Simulation summary

gaseous V(NMe2)⁻, anion of: (dimethylamido)vanadium / ωB97M-V//ωB97X-D3(BJ) / ground-state spin multiplicity 4
gaseous TiCl(NMe2)⁺, cation of: chloro(dimethylamido)titanium / ωB97M-V//ωB97X-D3(BJ) / ground-state spin multiplicity 2
gaseous Fe(chd)(CO)3, chd: 1,3-cyclohexadiene / ωB97M-V//PBE0-D3(BJ) / ground-state spin multiplicity 1
gaseous CdH⁻, anion of: cadmium monohydride / ωB97M-V//ωB97X-D3(BJ) / ground-state spin multiplicity 1
gaseous Ir(CO)(PMe3)⁺, cation of: carbonyl(trimethylphosphine)iridium / ωB97M-V//ωB97X-D3(BJ) / ground-state spin multiplicity 1
gaseous W(OMe)2, name: dimethoxotungsten / ωB97M-V//ωB97X-D3(BJ) (remark: a ground state's spin is unsure) / ground-state spin multiplicity 3
gaseous CrO2⁻, anion of: chromium dioxide / ωB97M-V//ωB97X-D3(BJ) / ground-state spin multiplicity 4
gaseous Ta(NtBu)(NEtMe)2⁻, anion of: (tert-butylimido)bis(ethylmethylamido)tantalum / ωB97M-V//ωB97X-D3(BJ) / ground-state spin multiplicity 1
gaseous FeS2, name: iron disulfide / ωB97M-V//ωB97X-D3(BJ) (remark: a ground state's spin is unsure; spin-contaminated) / ground-state spin multiplicity 3
gaseous Ir(OH)2, name: dihydroxoiridium / ωB97M-V//ωB97X-D3(BJ) (remark: a ground state's spin is unsure; spin-contaminated) / ground-state spin multiplicity 2
gaseous Zr(OH)2⁻, anion of: dihydroxozirconium / ωB97M-V//ωB97X-D3(BJ) / ground-state spin multiplicity 2
gaseous W(NEt2)5 / ωB97M-V//PBE0-D3(BJ) / ground-state spin multiplicity 2
gaseous B(CO)⁻, anion of: carbonylboron / ωB97M-V//ωB97X-D3(BJ) / ground-state spin multiplicity 3
gaseous Mo(SiH3O)(OH)I2 / ωB97M-V//ωB97X-D3(BJ) / ground-state spin multiplicity 3
gaseous FeOCl, name: chlorooxoiron / ωB97M-V//ωB97X-D3(BJ) (remark: a ground state's spin is unsure) / ground-state spin multiplicity 6
gaseous AlH2(NEtMe2)⁺, cation of: (ethyldimethylamine)dihydridoaluminium / ωB97M-V//ωB97X-D3(BJ) / ground-state spin multiplicity 1